Computed values

hexafluorobutadiene adsorbed on bare Ru(0001), coverage 0.99 per nm², intact by rev-vdW-DF2 => shortest C_ads–Ru_surf bond distance 2.09 angstrom